r²SCAN run on V3S5 [P1], neutral S vacancy (site 1 of 10), 32-atom cell, V-rich (remark: doubtful) finished: energy of formation = 1.05 eV
LDA run on ScInGa2N4 [C2/m], neutral Ga vacancy, 32-atom cell, from the pure elements (remark: doubtful: it includes the strain energy of another functional's geometry) finished: energy of formation = 5.29 eV
r2SCAN+rVV10 run on Pt2NiGa [P4/mmm], neutral Pt-on-Ga antisite, 32-atom cell, from the pure elements finished: energy of formation = 1.41 eV
r²SCAN run on TiTa2Nb6 [#12], neutral point defect V_Ti, pure-element reservoirs, 36-atom supercell finished: energy of formation = 2.97 eV